Simulation summary

According to ωB97X-D3(BJ), the first-order saddle point on the gas-phase addition pathway from RuOF4 + HI to Ru(OH)F4I (S = 0 pathway) (remark: spin-contaminated) has a r(H–I) for the bond being broken of 1.86 Å, a Mayer bond order for the H-I bond being cleaved of 0.55, a Ru-I distance (forming bond) of 2.77 Å, a Mayer bond index for the forming Ru-I bond of 0.86, a H-O distance (forming bond) of 1.24 Å and a Mayer bond index for the forming H-O bond of 0.38.